Formula, Space group, Functional, Fermi-level density of states g(EF) in the presence of SOC [per eV per atom], Cohesive energy Ec including the spin-orbit interaction [eV atom⁻¹]
CuPt₆Rh₅, "Immm, no. 71", r2SCAN meta-GGA, 1.40, 5.13